Simulation summary

RPBE//rev-vdW-DF2 run on SiBr₃CH₃(ads) → SiBr₃(ads) + CH₃(ads) on C54-TiSi₂(131), Si/Ti-terminated, Miller indices referred to axes a < b < c (remark: only an estimate, as no saddle converged; further bonds break past the saddle) finished: forward activation barrier from the adsorbed reactant = 1.09 eV, TS energy vs. gas-phase reactant = 1.01 eV